Simulation summary

Task: estimate the r2SCAN+rVV10 result for the reaction [C5H7O2]* + MoCp2H2 → H* + [C5H7O2]MoH(C5H5)2 (MoCp2H2 = bis(cyclopentadienyl)dihydridomolybdenum) at a full inhibitor layer of acetylacetone (enol) (bound by Hacac + NH2* → C5H7O2* + NH3; 3.4 per nm²), less one molecule per cell, on a-Si3N4 with 4.3 NH2/nm² and 4.3 NH/nm² (slab cell with a surface area of 1.16 nm²) (remark: a spectator ligand has slipped on or left its metal; an unconfirmed saddle; one patch of a glass that a learned potential made; the slab has a lower form).
Answer: Bader charge of the reacting Si atom at the transition state 3.12 e, Bader charge of the reacting O atom at the transition state -1.37 e, Bader charge of the reacting Mo atom at the transition state 1.39 e and Bader charge of the reacting H atom at the transition state -0.37 e